Calculated properties

When an unsupported 5-cation-layer Hf$_{0.5}$Zr$_{0.5}$O$_{2}$ (101) slab cleaved from the tetragonal P42/nmc phase (indices in the a, b, c = 3.6, 3.6, 5.2 Å setting, Hf/Zr alternating plane by plane, after adsorption of 4 HF per side per 45 Å² cell) is calculated with r²SCAN+rVV10 (remark: not checked against measurements; it may have no barrier to the lower form; only metastable), the σ$_{surf}$ along the 7.16 Å cell vector (tension-positive convention) is -2.76 N/m, the surface stress f$_{⊥}$ (perpendicular to the 7.16 Å cell edge, positive for tension) is 0.30 N/m and the absolute shear surface stress along the 7.16 Å lattice vector is 0.16 N/m.